When a (110)-oriented surface of tetragonal Ir$_2$AuZn$_3$ [P4/mmm, No. 123] (6.5 Å film) is calculated with r2SCAN+SOC (remark: doubtful: it includes the strain energy of another functional's geometry), the surface energy γ is 1.59 J/m2. When a (100)-oriented surface of orthorhombic YB [Cmcm, No. 63] (5.3 Å film) is calculated with r2SCAN+D3(BJ), the surface energy γ is 1.92 J/m2. When the (110) surface of TaPt [P4/nmm] (14.2 Å film) is calculated with WC (remark: doubtful: it includes the strain energy of another functional's geometry), the surface energy γ is 2.22 J/m2. We ran hybrid DFT (HSE06) on a (001)-oriented surface of B19 VPt [Pmma, No. 51] (19.0 Å film) (remark: doubtful: it includes the strain energy of another functional's geometry) and found that its surface energy γ is 2.09 J/m2. We ran PET-OMat-S (machine-learned potential) on the (101) surface of HfTiSi [P4/nmm] (9.9 Å film) and found that its surface energy γ is 2.27 J/m2. We ran r2SCAN+D3(BJ)-ATM on a (010)-oriented surface of orthorhombic yttrium monoaluminate [Pmc2$_1$, No. 26] (11.3 Å film) and found that its surface energy γ is 1.59 J/m2. When a (100)-oriented surface of orthorhombic strontium zincate [Pnma, No. 62] (8.7 Å film) is calculated with DFT (LDA) (remark: doubtful: it includes the strain energy of another functional's geometry), the surface energy γ is 1.38 J/m2. We ran DFT (r2SCAN) on the (110) surface of Sc5PdNi4 [P4/mmm] (6.7 Å film) and found that its surface energy γ is 1.41 J/m2.